Calculated properties

[GGA-PBEsol] tetragonal RuBaAs in No. 129: lowest optical phonon frequency at Γ (imaginary shown as negative) = 64.76 1/cm
[HSE] monoclinic Ti4NO in No. 10: lowest optical phonon frequency at Γ (imaginary shown as negative) = 177.0 1/cm
[GGA-PBEsol] AuCuAl2Se4 in I-4: lowest optical phonon frequency at Γ (imaginary shown as negative) = 20.27 1/cm
[r²SCAN] ε-SnAg3 in No. 59, +1.5% uniaxial strain along [010]: lowest optical phonon frequency at Γ (imaginary shown as negative) = 62.15 1/cm